Calculated properties

Formula & Symmetry & Functional & Calculated E$_{gap}$ [eV] \\
\hline
tetragonal La$_{2}$Ru$_{4}$ZnSi$_{3}$ & P$\bar{4}$m2 & r²SCAN+SOC & 0.00 \\
tetragonal ZrTiSi & P4/nmm & r²SCAN+D3(BJ) & 0.00 \\